DFT results

TlCuNpS3 (Cmcm)
functional: r²SCAN
magnetic moment per atom: 0.50 μB/atom